DFT results

We ran WC on zinc-blende gallium nitride [No. 216] (-3% uniaxial strain parallel to [111]) and found that its strain energy is 11.85 meV/atom and its uniaxial normal stress (compression negative) is -10.42 GPa. We ran MACE-MPA-0 (machine-learned potential) on Nb3Mo3CuAl [No. 146] and found that its lowest zone-centre optic mode frequency (negative when imaginary) is 106.8 1/cm.